With r²SCAN, we obtain for UCu2Sn2 (space group P4/nmm) an E<sub>form</sub> of -0.17 eV per atom. With VASP (PBEsol with hybrid band edges), we obtain for 4H-SiC, doped with 10^19.35 cm⁻³ Al, grown at 1250 °C with anion share 1 (remark: in holes, at the solubility limit) a log10 doping limit (cm⁻³) of 16.34. With r²SCAN, we obtain for NiY2BaO5 (space group P4/mbm) (without spin polarization) a crystallographic density D<sub>x</sub> of 6.38 g/cm3 and a cohesive energy of the solid of 6.30 eV per atom. With r²SCAN, we obtain for F<sub>6</sub>HgPb (space group R-3, no. 148) an average volume per atom of 16.0 Å³ per atom. In the lab, Ca2Si (Pnma) shows a density of 2.12 g/cm³ (X-ray). Calculations on orthorhombic dicalcium silicide with r²SCAN+rVV10 yield a crystallographic density D<sub>x</sub> of 2.20 g/cm3, a ΔE vs. competing phases of -44 meV per atom and a cohesive energy of the solid of 3.64 eV per atom. Calculations on Pd<sub>2</sub>SrY (space group P4/mmm, no. 123) with r²SCAN yield a crystallographic density D<sub>x</sub> of 6.90 g/cm3, a ΔE vs. competing phases of 39 meV per atom, a cohesive energy of the solid of 4.26 eV per atom and a DOS at E<sub>F</sub> of 0.50 per eV per atom. Calculations on a (0001) slab of Cu<sub>3</sub>Rb<sub>3</sub>Sb<sub>2</sub> (space group R-3m, no. 166) with HSE06, with the vacuum from r²SCAN+rVV10 yield a HSE06 ionization potential of the most stable surface of 3.15 eV and an EA (HSE06) of 1.27 eV. Calculations on the point defect H<sub>i</sub> in AcBNi<sub>4</sub> (space group P6/mmm, no. 191) with r²SCAN yield a single-atom hydrogen binding energy in the host of 0.35 eV, a ΔV<sub>rel</sub>(H_i) of 2.9 Å^3 and a Δμ<sub>tot</sub> of the cell upon incorporation of a single H atom of 0.00 μ_B. Calculations on Si: silicon with 2 Pt and 2 H added, in charge state −2, structure e179a9 with r²SCAN yield an energy relative to the starting structure of -0.19 eV. With GGA-PBE, we obtain for InLa<sub>6</sub>N<sub>3</sub> (space group Amm2, no. 38) a crystallographic density D<sub>x</sub> of 6.64 g/cm3, a ΔE vs. competing phases of 28 meV per atom, a cohesive energy of the solid of 5.28 eV per atom and a DOS at E<sub>F</sub> of 0.75 per eV per atom. With r²SCAN+rVV10, we obtain for Pa3SnB (space group Pm-3m) a theoretical band-gap energy of 0.00 eV. With our DFT code (PBE-D3), we obtain for the Mg<sub>2</sub>(ADC)2(DABCO) MOF (H2ADC = acetylenedicarboxylic acid) a NF<sub>3</sub> binding energy (BE) of 16.7 kJ/mol, a mass per unit volume of 0.750 g/cm3, a diameter of the largest included sphere (D<sub>i</sub>) of 6.93 angstrom and a largest free sphere diameter of 5.7 angstrom. With r²SCAN, we obtain for LuO<sub>6</sub>Sr<sub>2</sub>Ta (space group C2/m, no. 12) an average volume per atom of 13.8 Å³ per atom. With r²SCAN+rVV10, we obtain for the (101) surface of BaSrSb (space group I4/mmm) a work function of 2.28 eV. Calculations on P<sub>2</sub>Se<sub>6</sub>Sr<sub>2</sub> (space group P2<sub>1</sub>/c, no. 14) with r²SCAN+rVV10 yield a crystallographic density D<sub>x</sub> of 4.43 g/cm3, a ΔE vs. competing phases of -154 meV per atom and a cohesive energy of the solid of 3.86 eV per atom. Experimentally, Ga3Nb5 (I4/mcm) has a band gap of 0 eV (tetragonal, a metal, no gap). With r²SCAN, we obtain for Ga<sub>3</sub>Nb<sub>5</sub> (space group I4/mcm, no. 140) a theoretical band-gap energy of 0.00 eV. With r²SCAN, we obtain for Ni<sub>3</sub>Sc (space group Pm-3m, no. 221) a max. atomic moment of 0.30 μ_B, a saturation magnetic polarisation J<sub>s</sub> of 0.15 T, a magnitude of the spin polarisation of the Fermi-level density of states of 78 % and an energy of the lowest non-ferromagnetic order relative to the ferromagnetic state of 19 meV per magnetic atom. Calculations on CsN<sub>2</sub>Ta (space group I-42d, no. 122) with r²SCAN+rVV10 yield an average volume per atom of 20.9 Å³ per atom. Calculations on rhombohedral double perovskite Ba<sub>2</sub>BiO<sub>6</sub>Ta with TASK yield a theoretical min. direct gap minus E<sub>g</sub> (TASK mGGA) of 0.03 eV. Calculations on KPSr (space group Pnma, no. 62) with r²SCAN+rVV10 yield an E<sub>form</sub> of -0.93 eV per atom. With VASP (PBEsol), we obtain for 10^19.7 cm⁻³ Li-doped ZnTe from growth at 1000 °C and anion share 0.9 a log₁₀ of the valence-band hole concentration in cm⁻³ of 19.75, an acceptor energy level of 0.0447 eV, a log₁₀ of the concentration of compensating charges in cm⁻³ of 17.54, a log10 dopant solubility [cm^-3] of 21.11 and a supersaturation (μ − μ<sub>sat</sub>) of -0.411 eV. Calculations on Ba<sub>3</sub>Mg<sub>2</sub>O<sub>12</sub>SrTe<sub>2</sub> (space group R3m, no. 160) with HSE yield a crystallographic density D<sub>x</sub> of 6.29 g/cm3 and a ΔE vs. competing phases of 5 meV per atom. Calculations on the (110) surface of Cu3TaTe4 (space group P-43m) with HSE06, with the vacuum from r²SCAN+rVV10 yield an ionisation energy calculated with HSE06 of 4.85 eV and an EA (HSE06) of 3.12 eV. Calculations on the (001) surface of PdPtSi (space group C2/m) with PET-MAD, on a structure that it relaxed and DFT didn't yield an E<sub>ads</sub>(O) (MLIP relaxation and energy) of 0.50 eV, a MLIP adsorption energy of CO (MLIP-relaxed structure) of -1.01 eV and a MLP-predicted E<sub>ad</sub> of O minus that of CO on the MLP-relaxed structure of 1.51 eV. Calculations on NNiPTh (space group P4/nmm, no. 129) with r²SCAN yield an E<sub>form</sub> of -1.38 eV per atom. With VASP (r²SCAN), we obtain for Ga-doped Si (3×10¹³ cm⁻³) under +0.1% strain an E<sub>bind</sub> of 46.8 meV and a freezeout temperature of 57.6 K. With r²SCAN, we obtain for BCsK<sub>2</sub>N<sub>2</sub> (space group I4/mmm, no. 139) an average volume per atom of 21.1 Å³ per atom. With VASP (PBEsol), we obtain for crystalline ZrC (B<sub>1</sub>) at C-richness level 0.4 a contribution of {100} facets to the total surface area of 83.0 %, an average work function of 4.19 eV, a work-function spread across facets of 137 meV and a mean surface stress τ of 2.48 N/m. With r²SCAN, we obtain for NpAu2 (space group P6/mmm) an E<sub>form</sub> of -0.65 eV per atom. Calculations on Ni2Al2Si (space group P-3m1) with r²SCAN yield a net magnetization of 0.00 μB/atom. Calculations on CIr<sub>3</sub>Sc (space group Pm-3m, no. 221) with r²SCAN yield an E<sub>form</sub> of -0.27 eV per atom. Calculations on threefold vacancy beside Si in ZrO2 at Δμ(O) = −3 eV with our DFT code (r²SCAN, Freysoldt) yield an optical trap energy of the first electron of 1.75 eV, an effective Hubbard U of the defect of -0.0120 eV and an E<sub>b</sub> of 0.860 eV.